Computed values

formula & case & theory & remark & (+1/-1) level's depth below the conduction band minimum [eV] \\
\hline
low-density amorphous InGaZnO$_4$ (5.24 g/cm³) with one O atom replaced by N & at an O site originally bonded to Zn at 1.99 Å, Zn at 2.00 Å, In at 2.05 Å, In at 2.16 Å & HSE06 (relaxed in HSE06) & a learned potential made the glass; not checked against measurements, and a related check on crystals missed; the RPA puts such levels lower in energy; one site in one model & 0.97 \\